Calculated properties

Task: estimate the GGA-PBEsol result for ordered Hf0.75Ti0.25RhAs (space group Pm, No. 6) (remark: doubtful: the average over energy may be far from the value at the Fermi level itself, and can even change the other way).
Answer: density of states within about 0.4 eV of the Fermi energy 0.316 states/eV per atom

Task: estimate the SOGGA result for BaLaPt (space group P4/nmm, No. 129).
Answer: bulk modulus 41 GPa

Q: What does HSE06+D3(BJ) give for VMoS2Se2 (space group R3m, No. 160) (-1.6% biaxial strain parallel to (0001))?
A: The net spin moment is 0.2 μB per atom.

Q: What does B3PW91 give for Pb3S4 (space group Pbam, No. 55)?
A: The calculated smallest valence-to-conduction band gap at the same k-point is 0.882 eV and the median of the energy distribution of optical transitions is 4.620 eV.

Q: What does GGA-PBEsol give for ScHfIrCo (space group F-43m)?
A: The net spin moment is 0.2 μB per atom.

Q: What does G0W0+BSE give for GeBr3 (space group R-3, No. 148)?
A: The binding energy Eb of the lowest-energy direct exciton is 1.541 eV, the first bright exciton energy EX is 4.109 eV and the refractive index at 589 nm including excitonic effects is 1.801.

Task: estimate the MS-PBEl result for hexagonal PtSn (+1.2% shear deformation between [11-20] and [1-100]).
Answer: density of states within about 0.2 eV of the Fermi energy 0.350 states/eV per atom, average vF 10.09 10⁵ m/s, total energy per atom referenced to zero strain 0.012 meV/atom and stress in shear 0.109 GPa

Task: estimate the rSCAN result for FePt6Zn (space group P4/mmm, No. 123).
Answer: density of states within about 0.2 eV of the Fermi energy 0.698 states/eV per atom, degree of spin polarisation around EF 7.52 % and maximum local spin moment 3.460 μB

Q: What does HSE give for B8P6SbAs (space group Amm2, No. 38)?
A: The electron effective mass m* is 0.29 mₑ.

Q: What does HSE give for K2ZrBr5Cl (space group I4mm, No. 107)?
A: The calculated smallest valence-to-conduction band gap at the same k-point is 3.903 eV.

Q: What does HSE give for Ag2SnSTe2 (space group P3m1)?
A: The lowest optical phonon frequency at Γ (imaginary shown as negative) is 16.75 cm-1.

Task: estimate the rev-vdW-DF2 result for WMo2Se6 (space group P-6m2, No. 187) (-3% biaxial strain parallel to (0001)).
Answer: mean atomic volume 20 Å^3/atom

Q: What does r²SCAN give for Ta5W2 (space group C2/m, No. 12) (-0.5% biaxial strain parallel to (001))?
A: The first-shell W bond distance (max.) is 2.815 Å and the ε⊥ (normal to the (001) plane) is 0.469 %.

Q: What does GFN1-xTB (tight binding) give for NbMo3Se7Te (space group P3m1, No. 156)?
A: The density of states within about 0.4 eV of the Fermi energy is 0.364 states/eV per atom.

Task: estimate the vdW-DF-C09 result for BiCrO3 (space group R3c, No. 161) (remark: not the ground state; doubtful: it includes the strain energy of another functional's geometry).
Answer: heat of formation -1.7 eV atom⁻¹

Task: estimate the GGA-PBEsol result for Ag2Li2TiS4 (space group Cm, No. 8).
Answer: mean atomic volume 20 Å^3/atom

Q: What does r2SCAN+rVV10 give for NiTaF6 (space group C2/m) (remark: doubtful: the gap is so narrow that the bands may be inverted)?
A: The directionally averaged hole effective mass (harmonic mean) is 2.996 mₑ.

Task: estimate the PBEsol+DMFT result for NiBiNO (space group P4/nmm, No. 129) (at 12 GPa).
Answer: largest screened d-shell local moment in the paramagnetic phase 0.059 μB, largest instantaneous d-shell magnetic moment 1.077 μB and QP mass enhancement 1.177

Q: What does HSE06+D3(BJ) give for C6H7NO3 (space group P21/m, No. 11) (at 3 GPa)?
A: The calculated bandgap is 3.9 eV.

Q: What does MACE-MPA-0 (machine-learned potential) give for Zr3PtPdNiAl3 (space group P-62m, No. 189)?
A: The heat of formation is -0.8 eV atom⁻¹.

Task: estimate the MVS result for Mg2SnO4 (space group C2/m, No. 12) (+0.75% uniaxial strain parallel to [100]).
Answer: electron effective mass m* 0.33 mₑ

Task: estimate the DD-RSH-CAM result for MgMoN2 (space group P63/mmc) (+4.5% shear strain between [11-20] and [0001]).
Answer: calculated smallest valence-to-conduction band gap at the same k-point 2.463 eV and median of the energy distribution of optical transitions 5.977 eV

Q: What does PET-MAD-S 1.6 (machine-learned potential) give for galena (PbS) (space group Fm-3m, No. 225) (-0.5% biaxial strain parallel to (110))?
A: The lowest optical phonon frequency at Γ (imaginary shown as negative) is 73.10 cm-1.

Task: estimate the SevenNet-0 (machine-learned potential) result for ZrTi2NbN4 (space group R3m).
Answer: mean atomic volume 11 Å^3/atom